Calculated properties

PBEsol gives Al2 C4 Ti1 V5 in P3m1 a theoretical energy gap of 0.00 eV.